C₁₄H₁₀N₄S₄ (C2/m, #12) was studied in LDA, where its near-Fermi-level density of states (DOS, window half-width ≈ 0.4 eV) equals 0.174 states/eV per atom.
Within r²SCAN, Fe₅CoGa₂ (Pbam, #55) is found to have a near-Fermi-level density of states (DOS, window half-width ≈ 0.4 eV) of 0.456 states/eV per atom, a spin polarization near the Fermi level of -30.79 % and a highest spin magnetic moment among all atomic sites of 2.706 μ_B.
Within optPBE-vdW, Ta₈Te₃ (R3̄m, #166) is found to have a near-Fermi-level density of states (DOS, window half-width ≈ 0.4 eV) of 1.013 states/eV per atom.
Ba₂SrAl₂SnS₉ (P3̄m1, #164) was studied in HSE06, where its near-Fermi-level density of states (DOS, window half-width ≈ 0.4 eV) equals 0.422 states/eV per atom.
Zr₅NbC₅ (C2/m, #12) was studied in r²SCAN, where its near-Fermi-level density of states (DOS, window half-width ≈ 0.4 eV) equals 0.314 states/eV per atom.
C₁₆H₈Br₈GaS₄Se₈ (C2/c, #15) (uniaxial strain ∥ [001]: -1%) was studied in r2SCAN+D3(BJ), where its near-Fermi-level density of states (DOS, window half-width ≈ 0.4 eV) equals 0.069 states/eV per atom.
Within AM05, TiCr₂Ag₉ (P4/mmm, #123) is found to have a near-Fermi-level density of states (DOS, window half-width ≈ 0.4 eV) of 0.603 states/eV per atom, a spin polarization near the Fermi level of 20.22 % and a highest spin magnetic moment among all atomic sites of 3.907 μ_B.
Within HSE06, Fe₂Co₇Pd₃ (Cm, #8) is found to have a near-Fermi-level density of states (DOS, window half-width ≈ 0.4 eV) of 0.327 states/eV per atom, a spin polarization near the Fermi level of -34.60 % and a highest spin magnetic moment among all atomic sites of 3.388 μ_B.
Within PBEsol, Sc₈In₂AlGa (Imm2, #44) (+1.5% biaxial strain parallel to (100)) is found to have a near-Fermi-level density of states (DOS, window half-width ≈ 0.4 eV) of 1.161 states/eV per atom, a strain energy of 3.871 meV per atom and a mean in-plane stress (negative in compression) of 1.837 GPa.
Zr₂WHf₂C₅ (R3̄m, #166) was studied in r²SCAN, where its near-Fermi-level density of states (DOS, window half-width ≈ 0.4 eV) equals 0.195 states/eV per atom.
Fe3Ir2PdNi6 (Pmm2) (-1.2% biaxial strain in the (001) plane) was studied in r²SCAN, where its near-Fermi-level density of states (DOS, window half-width ≈ 0.4 eV) equals 0.690 states/eV per atom, its spin polarization near the Fermi level equals -28.37 % and its highest spin magnetic moment among all atomic sites equals 3.202 μ_B.
Within PBEsol, ordered Ge₂.₅Si₂.₅C₂ (R3m, #160) (under 6 GPa pressure) is found to have a near-Fermi-level density of states (DOS, window half-width ≈ 0.4 eV) of 0.235 states/eV per atom.